PET-OMat-S (machine-learned potential) predicts that La2Ni2Zn in Immm has a volume of 20.6 Å³/atom.